1. near-interface Si vacancy in SiO₂/Si(111), 7.8 Å from interface 2 into the Si, bonded to 4 Si atoms: r2SCAN meta-GGA (remark: one site in one model; shallow levels aren't counted; a nearby site is lower; a lower state of another sort isn't counted) stable charge state q for E_F = E_V (Si) 0.00 e, stable charge state at the Si CBM -1 e
2. N occupying a lattice site of Si with additional H near the interface between a film of Si₂N₂O and its Si(001) substrate, 3.9 Å deep in Si, measured from interface 1: r2SCAN meta-GGA (remark: one site in one model; shallow levels aren't counted; includes a wider rearrangement of the stack) stable charge state q for E_F = E_V (Si) 1 e, stable charge state at the Si CBM 0.00 e